Task: estimate the SevenNet-l3i5 (machine-learned potential) result for Cu2FN in I41/amd.
Answer: lowest optical phonon at the zone centre (negative if imaginary) -136.1 cm⁻¹

Q: What does CHGNet 0.3.0 (machine-learned potential) give for Ca2PtAu in Amm2 (+2.4% uniaxial strain along [100])?
A: The lowest optical phonon at the zone centre (negative if imaginary) is 45.44 cm⁻¹.

Q: What does PET-OMat-S (machine-learned potential) give for Cs2InBr5 in P4/mmm?
A: The lowest optical phonon at the zone centre (negative if imaginary) is 24.49 cm⁻¹.

Task: estimate the optPBE-vdW result for β-InSe in P63/mmc.
Answer: lowest optical phonon at the zone centre (negative if imaginary) 15.94 cm⁻¹

Task: estimate the PBEsol result for BaCuO2 in Cmmm.
Answer: lowest optical phonon at the zone centre (negative if imaginary) 67.04 cm⁻¹

Task: estimate the PET-OMat-S (machine-learned potential) result for Al7Pt5Rh2 in Cmmm.
Answer: lowest optical phonon at the zone centre (negative if imaginary) 12.37 cm⁻¹

Task: estimate the PBEsol result for Mg5Sn3 in P4/mmm.
Answer: lowest optical phonon at the zone centre (negative if imaginary) 29.93 cm⁻¹

Task: estimate the LDA result for Ge3Pb in P-4m2.
Answer: lowest optical phonon at the zone centre (negative if imaginary) 41.91 cm⁻¹

Q: What does SevenNet-l3i5 (machine-learned potential) give for Ni7Ge3Si in P-6m2?
A: The lowest optical phonon at the zone centre (negative if imaginary) is 50.45 cm⁻¹.

Q: What does PET-OMat-S (machine-learned potential) give for GeTaTi in P4/nmm?
A: The lowest optical phonon at the zone centre (negative if imaginary) is 101.2 cm⁻¹.

Q: What does PBEsol give for Nb2Sb4Si4TaW in I4mm?
A: The lowest optical phonon at the zone centre (negative if imaginary) is 96.40 cm⁻¹.

Task: estimate the MACE-MPA-0 (machine-learned potential) result for In5N4Sb in R3m.
Answer: lowest optical phonon at the zone centre (negative if imaginary) 25.22 cm⁻¹

Q: What does SevenNet-l3i5 (machine-learned potential) give for MnTl12 in Im-3?
A: The lowest optical phonon at the zone centre (negative if imaginary) is 14.14 cm⁻¹.

Task: estimate the PBEsol result for AgAl2Cu2Ir3 in Pmmm.
Answer: lowest optical phonon at the zone centre (negative if imaginary) 67.69 cm⁻¹

Task: estimate the MACE-MPA-0 (machine-learned potential) result for In2O4SiZn in C2/m.
Answer: lowest optical phonon at the zone centre (negative if imaginary) 15.83 cm⁻¹

Task: estimate the LDA result for AlCoNbNi in F-43m (remark: doubtful).
Answer: lowest optical phonon at the zone centre (negative if imaginary) 85.43 cm⁻¹

Q: What does PBEsol give for Ba2NiO3F in P4/nmm?
A: The lowest optical phonon at the zone centre (negative if imaginary) is 41.77 cm⁻¹.

Task: estimate the PET-OMAD-S (machine-learned potential) result for AlInMgTe4 in I-4.
Answer: lowest optical phonon at the zone centre (negative if imaginary) 53.06 cm⁻¹

Task: estimate the MACE-MPA-0 (machine-learned potential) result for Fe17Sc2 in R-3m.
Answer: lowest optical phonon at the zone centre (negative if imaginary) 82.84 cm⁻¹

Q: What does PBEsol give for Ga4NiPt2Y in R-3m?
A: The lowest optical phonon at the zone centre (negative if imaginary) is 51.84 cm⁻¹.

Q: What does PBEsol give for Cs2HKO8S2 in C2/m?
A: The lowest optical phonon at the zone centre (negative if imaginary) is -60.30 cm⁻¹, the mean electronic relative permittivity is 2.467 and the long-wavelength refractive index (mean over directions) is 1.571.

Task: estimate the SevenNet-0 (machine-learned potential) result for TiAgPtAl in I-4m2.
Answer: lowest optical phonon at the zone centre (negative if imaginary) 45.38 cm⁻¹

Task: estimate the SevenNet-0+D3(BJ) (machine-learned potential) result for LiNaSe2Zn in P3m1.
Answer: lowest optical phonon at the zone centre (negative if imaginary) 67.75 cm⁻¹

Q: What does CHGNet 0.3.0 (machine-learned potential) give for H8Mn3O12P2 in P21/c (remark: not the ground state)?
A: The lowest optical phonon at the zone centre (negative if imaginary) is 56.73 cm⁻¹.

Task: estimate the EAM (force field) result for Pt2Cu4Al9 in P-3m1 (remark: doubtful: it relaxed to a cell whose proportions differ from the given one's by over 8%).
Answer: lowest optical phonon at the zone centre (negative if imaginary) 27.61 cm⁻¹

Task: estimate the SevenNet-l3i5 (machine-learned potential) result for Ag2NbO4Tl in I-42m.
Answer: lowest optical phonon at the zone centre (negative if imaginary) -37.53 cm⁻¹

Q: What does PBEsol give for CrN3VZr in P3m1?
A: The lowest optical phonon at the zone centre (negative if imaginary) is 142.1 cm⁻¹.

Q: What does MACE-MPA-0 (machine-learned potential) give for WMnFeZn in F-43m?
A: The lowest optical phonon at the zone centre (negative if imaginary) is 150.1 cm⁻¹.

Q: What does PBEsol give for Ge2Hf2Ni4Si2Zr in Immm?
A: The lowest optical phonon at the zone centre (negative if imaginary) is 89.34 cm⁻¹.

Task: estimate the SevenNet-0 (machine-learned potential) result for Cs2BaCd2S4 in C2/m.
Answer: lowest optical phonon at the zone centre (negative if imaginary) 34.37 cm⁻¹

Q: What does PET-OMAD-S (machine-learned potential) give for Pt5W in P-62m?
A: The lowest optical phonon at the zone centre (negative if imaginary) is 72.00 cm⁻¹.

Q: What does PBEsol give for BaBiS3 in Pm-3m?
A: The lowest optical phonon at the zone centre (negative if imaginary) is -75.12 cm⁻¹.